First-principles data

Crystal & Space group & System & Theory & Remark & Formation energy [eV] \\
\hline
ScIn2GaO6 & Cm & neutral Ga-on-In antisite (site 1 of 2), 30-atom cell, from the pure elements & HSE & doubtful: it includes the strain energy of another functional's geometry & -0.88 \\
AuAgS$_{2}$ & C2/m, no. 12 & neutral Au vacancy (VAu), 36-atom cell, μ$_{i}$ = μ$_{i}$(pure element) & HSE & doubtful: it includes the strain energy of another functional's geometry & 2.96 \\